Computed values

Crystal & Case & Theory & Remark & Shortest F-Cu contact [angstrom] & F solute Bader net charge [e] & Voronoi polyhedron volume of the F impurity [Å^3] \\
\hline
F interstitial at the asymmetric Σ75 (3 -4 0)/(2 -11 10) grain boundary in fcc Cu (misorientation 52.2°) & site at rank 57 of 62 in descending stability according to a machine-learned interatomic potential, solute atoms per area 1.04 nm⁻² & r²SCAN & it moved off that site as it relaxed & 2.04 & -0.76 & 11.6 \\